Relaxed structures from a DFT study of the aqueous cleavage of the Zn-O bond of Zn(OH)(H2O)2-OZn(OH)(H2O)2 (a cluster model of an oxide of In, Ga, Zn or Sn, such as IGZO or ITO) by Cl⁻; 3 further explicit waters

They can include metastable forms and fragments. Learned potentials proposed many of the starting structures.

An intermediate (1 Cl, 16 H, 10 O and 2 Zn atoms, charge -1, singlet), relaxed in B3LYP-D4 in a continuum of water:
29
pbc="F F F"
O 0.53 -2.173 -1.84
Zn -0.794 -1.248 -0.776
O -2.679 -1.772 -0.61
O -0.871 0.763 -1.267
O -0.224 -1.122 1.159
Zn -1.381 0.182 2.133
O -3.224 -0.593 1.567
O 1.555 2.327 0.87
O -1.095 1.816 1.101
Cl -1.215 0.202 4.39
O 1.614 1.734 -1.862
O 2.367 -0.328 1.126
O 2.711 -0.786 -1.62
H 1.892 -1.372 -1.77
H -3.204 -1.481 -1.369
H -3.092 -1.062 0.643
H -1.029 1.265 -0.401
H 0.005 1.1 -1.589
H -3.901 0.088 1.437
H 0.575 2.212 0.997
H 0.234 -2.279 -2.755
H -0.257 -1.994 1.578
H -1.718 2.527 1.307
H 2.108 0.881 -1.856
H 1.673 2.053 -0.93
H 2.624 -0.511 0.196
H 1.427 -0.646 1.176
H 1.92 1.428 1.046
H 3.449 -1.212 -2.081

The reactants' complex (1 Cl, 16 H, 10 O and 2 Zn atoms, charge -1, singlet), relaxed in B3LYP-D4 in a continuum of water:
29
pbc="F F F"
O -3.019 0.966 1.683
Zn -1.637 0.088 0.693
O -1.968 -1.927 0.424
O -1.572 0.802 -1.226
O 0.271 0.152 1.164
Zn 1.62 0.129 -0.292
O 3.202 -0.838 0.245
O 2.021 2.158 -0.614
O 0.605 -0.367 -1.905
Cl -0.563 3.753 -1.104
O -2.261 3.559 1.642
O 2.188 -3.271 0.464
O -0.052 -2.824 -1.106
H -3.046 0.641 2.594
H -2.821 -2.148 0.019
H -1.252 -2.334 -0.17
H -1.355 1.767 -1.22
H -0.743 0.362 -1.633
H 3.881 -0.82 -0.445
H 1.197 2.703 -0.749
H 2.5 2.585 0.114
H 1.056 -0.173 -2.738
H 0.504 -0.435 1.898
H -1.73 3.623 0.822
H -2.548 2.604 1.68
H 1.979 -3.389 1.402
H 2.619 -2.36 0.403
H 0.21 -1.952 -1.518
H 0.715 -3.051 -0.525
